{"compound": "amorphous InGaZnO₄ (a-InGaZnO₄)", "system": "O atom (bonded to 1 In and 2 Ga; 2.92 Å from the defect) at an O vacancy holding one H (charge +1; as H on metal; the missing O was bonded to 1 In and 3 Zn; nearest metals Zn at 1.8 Å, Zn at 2.0 Å, In at 2.2 Å, Zn at 2.6 Å and Ga at 3.3 Å)", "method": "HSE06 on r2SCAN geometries", "remark": "such values missed their lab check; a learned potential made the glass", "quadrupole coupling C_Q of ¹⁷O [MHz]": 5.15}